First-principles data

At the r2SCAN+rVV10 level, BaTh2S5 [P21/c] shows a mean atoms-in-molecules (AIM) basin volume for Ba of 25.4 Å3, a mean atoms-in-molecules (AIM) basin volume for Th of 20.1 Å3 and a mean atoms-in-molecules (AIM) basin volume for S of 26.8 Å3.